| Formula | Symmetry | Case | observed | Functional | Remark | Result |
|---|---|---|---|---|---|---|
| cubic titanium ruthenium boride (TiRu<sub>3</sub>B) | Pm-3m, #221 | - | - | HSE | - | electronic DOS in a window of about ±0.2 eV centered on the Fermi energy 0.261 states/eV per atom |
| trigonal CsScGeBr<sub>6</sub> | P312, #149 | - | - | r²SCAN | - | volume per atom 39.4 Å³ per atom |
| trigonal Hf<sub>2</sub>ZrSe<sub>2</sub>Te<sub>4</sub> | P3m1, #156 | -1.6% [11-20] uniaxial strain | - | HSE06+D3(BJ) | - | volume per atom 26.4 Å³ per atom |
| monoclinic NaLi<sub>3</sub>B<sub>2</sub>F<sub>10</sub> | C2/m, #12 | - | - | vdW-DF-cx | - | volume per atom 11.1 Å³ per atom |
| rhombohedral cesium gold fluoride (CsAuF<sub>6</sub>) | R-3m, #166 | under biaxial strain of +1% in the (0001) plane | - | PET-MAD-S 1.6 (machine-learned potential) | - | volume per atom 19.0 Å³ per atom |
| GaN | R3m | -0.8% biaxial strain in the (0001) plane | - | Tersoff (force field) | - | elastic strain energy 1.944 meV atom⁻¹; direction-averaged in-plane stress σ<sub>ip</sub> (positive for tension) -3.453 GPa |
| trigonal yttrium tin nitride (YSn<sub>2</sub>N<sub>3</sub>) | P-3m1, #164 | - | - | PET-OMat-S (machine-learned potential) | - | bulk elastic modulus 133 GPa |
| trigonal Ga<sub>2</sub>AlNP<sub>2</sub> | P3m1, #156 | under biaxial strain of +2% in the (0001) plane | - | TM | doubtful: the result may have an error that comes from the set-up or the analysis | elastic strain energy 11.32 meV atom⁻¹ |
| CdZn3SeTe3 | Amm2 | - | - | Stillinger-Weber (force field) | - | volume per atom 28.1 Å³ per atom |
| monoclinic Sn<sub>3</sub>O<sub>2</sub>I<sub>2</sub> | C2/m, #12 | - | - | r²SCAN | doubtful: it includes the strain energy of another functional's geometry | ΔH<sub>f</sub> -0.81 eV atom⁻¹ |
| hexagonal Mg<sub>2</sub>ZnBN<sub>3</sub> | P6<sub>3</sub>/mmc, #194 | - | - | GGA-PBEsol | - | bulk elastic modulus 117 GPa |
| Pb7SnSe8 | P4/mmm | - | - | rVV10 | doubtful: it includes the strain energy of another functional's geometry | ΔH<sub>f</sub> -0.55 eV atom⁻¹ |
| D022 TaPd<sub>3</sub> | I4/mmm, #139 | (001) in-plane biaxial strain of +3%, no out-of-plane cell relaxation | - | TM | - | electronic DOS in a window of about ±0.2 eV centered on the Fermi energy 0.391 states/eV per atom; mean carrier speed at the Fermi energy 4.983 10⁵ m/s; elastic strain energy 40.65 meV atom⁻¹; direction-averaged in-plane stress σ<sub>ip</sub> (positive for tension) 13.45 GPa |
| tetragonal W<sub>2</sub>Mo<sub>2</sub>Ge<sub>3</sub>Si<sub>5</sub> | P4mm, #99 | - | - | LDA | - | ΔH<sub>f</sub> -0.35 eV atom⁻¹ |
| LaYO4 | P1 | - | - | vdW-DF-cx | - | m<sub>h</sub>* (harmonic average over directions) 1.537 m0 |
| tetragonal Au<sub>2</sub>MnGeS<sub>4</sub> | I-4, #82 | in the unit cell of Ag<sub>2</sub>MnGeS<sub>4</sub> | - | PET-OMat-S (machine-learned potential) | - | highest Γ-point phonon frequency of the simulation cell 342.3 cm-1 |
| tetragonal Ti-Mo-Pd compound TiMoPd | P4/nmm, #129 | - | - | GGA-PBEsol | - | lowest ω<sub>opt</sub>(Γ) (< 0 if imaginary) 99.73 cm-1 |
| trigonal scandium gallium aluminum nitride (ScGaAlN<sub>3</sub>) | P3m1, #156 | under biaxial strain of -1.5% in the (0001) plane | - | vdW-DF-C09 | - | volume per atom 9.6 Å³ per atom |
| monoclinic Cu<sub>2</sub>CdSiSeTe<sub>3</sub> | Cm, #8 | -3% [100] uniaxial strain | - | GW (G0W0 from HSE06) | - | calculated minimum direct energy gap 1.298 eV |
| tetragonal MgBeGe<sub>2</sub>Sb<sub>4</sub> | I-4, #82 | - | - | GGA-PBEsol | - | ΔH<sub>f</sub> 0.05 eV atom⁻¹ |
| Ta2V4CN2 | C2 | - | - | GGA-PBEsol | - | bulk elastic modulus 281 GPa |
| tetragonal barium strontium calcium oxide (BaSr<sub>2</sub>CaO<sub>4</sub>) | P4/mmm, #123 | - | - | HLE17 | doubtful | m<sub>h</sub>* (harmonic average over directions) 1.028 m0 |
| Ca2ZnO3 | Pnma | - | - | MACE-MPA-0+D3(BJ) (machine-learned potential) | - | bulk elastic modulus 110 GPa |
| orthorhombic V<sub>2</sub>W<sub>2</sub>CN<sub>3</sub> | Pmm2, #25 | - | - | r²SCAN | - | electron-phonon coupling constant λ 0.540; electronic mean free path at T = 300 K 6.753 nm |
| cubic yttrium lutetium scandium oxide (Y<sub>6</sub>LuScO<sub>2</sub>) | Fm-3m, #225 | - | - | LAK | - | ΔH<sub>f</sub> -1.16 eV atom⁻¹ |
| tetragonal silver gallium selenide (AgGaSe<sub>2</sub>) | P-4m2, #115 | +2.4% [110] uniaxial strain | unstrained AgGaSe2 (I-42d): thermal conductivity = 1.1 W/(m K) (single crystal, in the basal plane), thermal conductivity = 1 W/(m K) (single crystal, along c); unstrained AgGaSe2 (chalcopyrite, I-42d): thermal conductivity = 1 W/(m K) | r²SCAN | - | lowest ω<sub>opt</sub>(Γ) (< 0 if imaginary) 39.86 cm-1; average κ<sub>L</sub> at 300 K 1.603 W/mK; lattice thermal conductivity perpendicular to the c axis at 300 K 1.882 W/mK; phonon thermal conductivity along the c-axis at 300 K 1.045 W/mK; average κ<sub>L</sub> at 300 K (isotopically pure) 1.613 W/mK |
| trigonal barium tantalum fluoride (BaTa<sub>2</sub>F<sub>6</sub>) | P-31m, #162 | in the unit cell of BaV<sub>2</sub>F<sub>6</sub> | - | SevenNet-l3i5 (machine-learned potential) | - | lowest ω<sub>opt</sub>(Γ) (< 0 if imaginary) -151.5 cm-1 |
| monoclinic Sn<sub>4</sub>Se<sub>3</sub>S<sub>3</sub> | P2/m, #10 | - | - | optPBE-vdW | - | electronic DOS in a window of about ±0.4 eV centered on the Fermi energy 0.473 states/eV per atom; Sn<sub>2</sub>Se<sub>3</sub>–Sn<sub>2</sub>S<sub>3</sub> mixing energy (R-3m endmembers as reference) 6.739 meV atom⁻¹ |
| tetragonal indium aluminum gallium selenide (In<sub>2</sub>AlGaSe<sub>4</sub>) | I-42m, #121 | - | - | HSE | without LO-TO splitting | highest optical phonon frequency at Γ 377 cm-1 |
| rhombohedral CsAcSeTe | R3m, #160 | - | - | HSE | - | calculated minimum direct energy gap 3.046 eV |
| K4H3F | I4/mmm | at 3 GPa | - | PET-MAD-S 1.6 (machine-learned potential) | - | volume per atom 18.6 Å³ per atom |
| orthorhombic Fe-Ga compound FeGa<sub>2</sub> | Pmmm, #47 | - | - | PBEsol+DMFT | - | largest local d moment surviving at long times in the paramagnet 0.538 Bohr magnetons; max. instantaneous d moment 1.777 Bohr magnetons; quasiparticle mass renormalization 1.680 |